Simulation summary

Task: estimate the LAK on r2SCAN geometries result for an H atom (of a hydroxyl; nearest O at 0.971 and 2.14 Å; its O has Ga at 2.03 Å (which has 6 O), In at 2.18 Å (4 O), In at 2.22 Å (6 O)) at interstitial H (charge -1; as a hydroxyl; nearest metals Ga at 2.3 Å, In at 2.5 Å, In at 2.5 Å, In at 2.8 Å and Ga at 2.9 Å) in amorphous phase of In-Ga-Zn-O with 3:1:1 cation stoichiometry (remark: such values missed their lab check, which had only other elements; a learned potential made the glass; it may ionize in a larger cell; metals trap two of the electrons, and in HSE06 such forms are almost never as stable as charge +1; includes a lasting rearrangement of the glass).
Answer: ²H NMR quadrupolar coupling parameter C_Q 0.280 MHz and EFG asymmetry parameter η 0.04

Q: What does LAK on r2SCAN geometries give for a Ga atom (bonded to 4 O; to 5 O without the defect; 3.19 Å from the defect) at interstitial H (charge -1; as H on metal; nearest metals Zn at 1.7 Å, In at 1.8 Å, Zn at 2.9 Å, Ga at 3.2 Å and In at 3.4 Å) in amorphous InGaZnO4 (cooled at 270 K/ps) (remark: such values missed their lab check; a learned potential made the glass; usually not the lowest form at this charge; includes a lasting rearrangement of the glass)?
A: The ⁷¹Ga quadrupolar coupling constant C_Q is -17.2 MHz.